Simulation summary

[vdW-DF2] Ta2NbGe2 (P4/mbm): electronic density of states near the Fermi level (within about 0.2 eV) = 0.617 states/eV per atom
[HSE06 hybrid DFT] TiMoSi2C4 (P3m1), neutral C(Si) defect (site 2 of 2), supercell size: 32 atoms: electronic density of states near the Fermi level (within about 0.4 eV) = 0.228 states/eV per atom